HSEsol gives AlCdCuTe3 (space group Cm) a high-frequency dielectric constant of 7.73, a lowest zone-centre optical mode frequency of 43 1/cm and a maximum zone-center phonon frequency with LO-TO splitting of 350 1/cm.